Simulation summary

1. GdInO3 (gadolinium indate) (P63cm), substitutional germanium impurity at the indium site, 1 in 6: PBEsol (remark: doubtful) net spin magnetic moment per cell 41.94 Bohr magnetons, largest on-site spin moment 6.858 Bohr magnetons
2. LiSn3BiTe5, (11-20) film, about 9 Å thick (on the ordered crystal's own axes): HSE03 theoretical energy gap 0.8 eV
3. Al4As2NP (I-42m): r²SCAN bulk modulus 102 GPa
4. AuCa5Pd4 (P4/mmm): PBEsol (remark: doubtful) N(E) within ~0.2 eV of EF 0.336 states/eV per atom
5. 2H-niobium(IV) sulfide, substitutional palladium impurity at the niobium site, 1 in 8: SCAN (remark: doubtful: the cells may differ in a second way, such as a distortion that only some of them made, so their differences needn't come from the stated change) N(E) within ~0.4 eV of EF 0.458 states/eV per atom
6. AlInZnZr (Pmmm): r²SCAN lattice parameter along the a axis 4.138 angstrom, lattice parameter b 4.167 angstrom, cell length c 4.254 angstrom
7. Se2Te, substitutional phosphorus impurity at the selenium site in a sheet, 1 in 24: HISS electron affinity (EA) 5.9 eV
8. LuCu2Si2 (I4/mmm), neutral Si vacancy, 25-atom cell, from the pure elements: PET-OMAD-S (machine-learned potential) E_f 1.8 eV
9. CaP3 (calcium triphosphide) (C2/m): r²SCAN minimum distance between any two atoms 2.186 angstrom
10. ClCsK2O (P4/mbm): r²SCAN-L electron band mass 0.42 m0
11. Sc3Ni7P4 (C2/m), Cu substituting for Ni (site 2 of 4), 1 in 14: r²SCAN+rVV10 (remark: doubtful: it includes the strain energy of another functional's geometry) energy of substitution 0.5 eV
12. Ba4Ag3Cu (Pmm2), neutral C interstitial, 32-atom cell, from the pure elements: HSE06 (remark: doubtful: it includes the strain energy of another functional's geometry) E_f 2.1 eV
13. TiCu2Al (P2/m): r²SCAN lattice parameter along the a axis 4.687 angstrom, lattice parameter b 2.607 angstrom, cell length c 4.943 angstrom
14. NiTa2O6 (P42/mnm), Ca substituting for Ta, 1 in 8: PBEsol net spin magnetic moment per cell 5 Bohr magnetons, largest on-site spin moment 1.188 Bohr magnetons
15. GeS4Si (I41/a): vdW-DF formation energy -0.6 eV per atom
16. WTi3O8 (Pmm2): HSE06 N(E) within ~0.4 eV of EF 0.141 states/eV per atom, spin polarization near the Fermi level 76.02 %, largest on-site spin moment 0.644 Bohr magnetons